{"formula": "TiNbSi", "sg": "I4mm", "xc": "DFT (r2SCAN)", "resistivity from phonons at 300 K (in the basal plane) [μΩ cm]": 53.57, "resistivity from phonons at 300 K (along c) [μΩ cm]": 34.15, "electron-phonon coupling constant λ": 0.556, "electrons' mean free path at 300 K [nm]": 3.014}
{"formula": "Cu3Al", "sg": "P4/mmm", "xc": "DFT (PBEsol)", "resistivity from phonons at 300 K (in the basal plane) [μΩ cm]": 3.956, "resistivity from phonons at 300 K (along c) [μΩ cm]": 4.051, "electron-phonon coupling constant λ": 0.266, "electrons' mean free path at 300 K [nm]": 18.60}